formula & system & functional & quadrupole coupling eQVzz/h of ²⁷Al [MHz] & net spin on the atom (in its Voronoi cell) [electrons] \\
\hline
AlN & substitutional calcium on the aluminum site neighboring substitutional carbon on the nitrogen site, charge -1, spin 1/2, about C3v symmetry, nucleus: Al with 4 N at 1.90 to 1.93 Å, 2.67 Å from the atom with the most spin & DD-PBE0 on HSE06 geometries & 4.12 & 0.012 \\